TASK run on O at an interstitial site near the interface between (1-100)-oriented 4H-SiC and its SiO2 overlayer, depth 5.5 Å in 4H-SiC (interface 2), coordination 1C+1Si for q = 0, 4Si for q = -2 (remark: one site in one model; shallow levels aren't counted; its depth differs with its charge) finished: stable charge with the Fermi level at the VBM of 4H-SiC = 0.00 e, stable charge with the Fermi level at the CBM of 4H-SiC = -2 e